Q: What does r2SCAN+rVV10 give for the reaction MoCl5 → MoCl4* + Cl* at a full inhibitor layer of octylphosphonic acid (bound by OctPO3H2 → PC8H18O3* + ½ H2; 5.0 per nm²), less one molecule per cell, on bare TiN(100) surface (1.78 nm² surface unit cell) (remark: not checked against measurements; an unconfirmed saddle)?
A: The ΔETS (vs. separated reactants) is -1.27 eV and the inhibitor-induced shift in transition-state energy (inhibited minus uninhibited surface, each at its best site) is 4.36 eV.

Task: estimate the r2SCAN+rVV10 result for WCl5 adsorbed on a full inhibitor layer of aniline (bound by aniline → C6H6N* + ½ H2; 2.7 per nm²) on W(110) (clean surface) (1.48 nm² surface unit cell) (remark: the adsorbed precursor is ionized, so this holds only at about one per cell).
Answer: d_min(Cl_molecule–H_inhibitor) 2.38 Å, h(W) of the precursor above the uppermost heavy atom of the unperturbed layer 1.0 Å and adsorbate net charge from Bader analysis -0.77 e

Q: What does transition-state theory on r2SCAN+rVV10 give for the reaction O-H* + HfCl4 → O-HfCl3* + HCl at a full inhibitor layer of phenol (bound by phenol + OH* → C6H5O* + H2O; 4.1 per nm²), less one molecule per cell, on amorphous SiO2 with 4.1 OH/nm² (1.45 nm² surface unit cell, gas-phase pressure of 10 Pa) (remark: not checked against measurements; one patch of a glass that a learned potential made; the slab has a lower form; with estimated vibrations)?
A: The log₁₀ of the net reaction rate per surface site (s⁻¹) at 150 °C, side reactions ignored is -8.4, the log₁₀ of the net reaction rate per surface site (s⁻¹) at 250 °C, side reactions ignored is -7.1 and the log₁₀ of the net reaction rate per surface site (s⁻¹) at 350 °C, side reactions ignored is -6.1.

Q: What does transition-state theory on r2SCAN+rVV10 give for the reaction Cl* + MoF6 → F* + MoF5Cl on chlorinated monoclinic HfO2(-111) surface with 2.3 terminal and 6.9 bridging Cl atoms per nm² (1.31 nm² surface unit cell, gas-phase pressure of 10 Pa) (remark: this method missed its lab check on sticking probabilities; includes the strain of a crowded layer; the saddle covers only part of the step)?
A: The Arrhenius activation energy Ea with the adsorbed state as initial state, T = 250 °C is 0.76 eV, the lg(A/s⁻¹) for the forward reaction of the adsorbed reactant, T = 250 °C is 10.3, the log k (base 10, k in s⁻¹) for the surface reaction from the adsorbed state at 250 °C is 3.0, the base-10 logarithm of the reverse rate coefficient in s⁻¹ at 250 °C is 2.7 and the log10 of the reactive uptake coefficient at 250 °C is -10.2.

Q: What does transition-state theory on rev-vdW-DF2//r2SCAN+rVV10 give for tetrakis(dimethylamido)hafnium adsorbed on a full inhibitor layer of pentanenitrile (bound by BuCN → C5H8N* + ½ H2; 2.5 per nm²) on Ru(0001) (clean surface) (1.57 nm² surface unit cell) (remark: not checked against measurements; with estimated vibrations)?
A: The log10 of the rate coefficient for molecular desorption in s⁻¹ at 150 °C is 12.3.

Q: What does transition-state theory on HSE06-D3(BJ)//r2SCAN+rVV10 give for the reaction [C6H5N]H* + Hf(NMe2)4 → [C6H5N]Hf(NMe2)3* + HNMe2 (Hf(NMe2)4 = tetrakis(dimethylamido)hafnium) at a full inhibitor layer of aniline (bound by aniline + OH* → C6H6N* + H2O; 4.9 per nm²) on hydroxylated wurtzite ZnO(0001), with 5.6 bridging OH per nm² (1.44 nm² cell, gas at 10 Pa) (remark: not checked against measurements; from a constrained structure, not a true saddle; the final products' energy is unknown; the polar slab has an unscreened field; with estimated vibrations)?
A: The log₁₀ of the net reaction rate per surface site (s⁻¹) at 150 °C, side reactions ignored is -91.9, the log₁₀ of the net reaction rate per surface site (s⁻¹) at 250 °C, side reactions ignored is -75.8 and the log₁₀ of the net reaction rate per surface site (s⁻¹) at 350 °C, side reactions ignored is -64.8.

Task: estimate the transition-state theory on optB88-vdW//r2SCAN+rVV10 result for the reaction Si-H* + Ru(acac)2(CO)2 → Si-Ru(acac)(CO)2* + Hacac (Ru(acac)2(CO)2 = bis(acetylacetonato)dicarbonylruthenium) on Si(100)-(2×1), with one H on each dimer atom (2.36 nm² cell, gas at 10 Pa) (remark: r2SCAN+rVV10 missed its lab check on sticking probabilities; the saddle may be that of another motion).
Answer: log₁₀ of the net reaction rate per surface site (s⁻¹) at 150 °C, side reactions ignored -10.6, log₁₀ of the net reaction rate per surface site (s⁻¹) at 250 °C, side reactions ignored -8.9, log₁₀ of the net reaction rate per surface site (s⁻¹) at 350 °C, side reactions ignored -7.8 and log₁₀ of the net reaction rate per surface site (s⁻¹) at 450 °C, side reactions ignored -6.9

Q: What does r2SCAN+rVV10 give for the reaction AlEt3 → C6H14Al* + H* (by C-H scission; AlEt3 = triethylaluminium) at a full inhibitor layer of butanethiol (bound by BuSH → C4H9S* + ½ H2; 6.1 per nm²) on bare Cu(111) (1.48 nm² cell) (remark: not checked against measurements; a surface atom is drawn up, over an unknown barrier; from a constrained structure, not a true saddle)?
A: The ΔETS (vs. separated reactants) is 2.63 eV, the transition-state energy relative to the adsorbed state is 3.12 eV and the inhibitor-induced shift in transition-state energy (inhibited minus uninhibited surface, each at its best site) is 3.11 eV.